Calculated properties

formula & space group & method & result \\
\hline
Zr5Cr & C2/m & r2SCAN & Bader partial charge averaged over Zr sites 0.21 e; Bader partial charge averaged over Cr sites -1.06 e \\
Co₅Ni₃ & Cmmm & r2SCAN & Bader partial charge averaged over Co sites 0.10 e; Bader partial charge averaged over Ni sites -0.17 e \\
HgIn2Te3Se & P1 & r²SCAN+rVV10 & Bader partial charge averaged over Hg sites 0.20 e; Bader partial charge averaged over In sites 0.88 e; Bader partial charge averaged over Te sites -0.43 e; Bader partial charge averaged over Se sites -0.69 e \\
Na₃Cr₄F₁₂ & R-3 & r²SCAN+U & Bader partial charge averaged over Na sites 0.91 e; Bader partial charge averaged over Cr sites 1.73 e; Bader partial charge averaged over F sites -0.81 e \\
Cs2ScV3F12 & R-3m & r²SCAN+U & Bader partial charge averaged over Cs sites 0.95 e; Bader partial charge averaged over Sc sites 2.24 e; Bader partial charge averaged over V sites 1.81 e; Bader partial charge averaged over F sites -0.80 e \\
La₃PtNTe & P2₁/m & r²SCAN+rVV10 & Bader partial charge averaged over La sites 1.62 e; Bader partial charge averaged over Pt sites -1.81 e; Bader partial charge averaged over N sites -1.66 e; Bader partial charge averaged over Te sites -1.37 e \\
Sc₂MgAu & P4/mmm & r2SCAN & Bader partial charge averaged over Sc sites 1.37 e; Bader partial charge averaged over Mg sites 1.10 e; Bader partial charge averaged over Au sites -2.98 e \\
La₃SnAs & Pnma & r²SCAN+rVV10 & Bader partial charge averaged over La sites 1.25 e; Bader partial charge averaged over Sn sites -1.92 e; Bader partial charge averaged over As sites -1.82 e \\
KSnAsTe3 & P21/m & r²SCAN+rVV10 & Bader partial charge averaged over K sites 0.80 e; Bader partial charge averaged over Sn sites 0.46 e; Bader partial charge averaged over As sites 0.30 e; Bader partial charge averaged over Te sites -0.52 e \\
Ni₂HfGe & P6₃/mmc & r2SCAN & Bader partial charge averaged over Ni sites -0.71 e; Bader partial charge averaged over Hf sites 1.72 e; Bader partial charge averaged over Ge sites -0.30 e \\
CdRuF₆ & R-3 & r2SCAN & Bader partial charge averaged over Cd sites 1.57 e; Bader partial charge averaged over Ru sites 2.24 e; Bader partial charge averaged over F sites -0.64 e \\
Sr₂Ag₃InGe₄ & P-4m2 & r2SCAN & Bader partial charge averaged over Sr sites 1.42 e; Bader partial charge averaged over Ag sites -0.41 e; Bader partial charge averaged over In sites 0.31 e; Bader partial charge averaged over Ge sites -0.48 e \\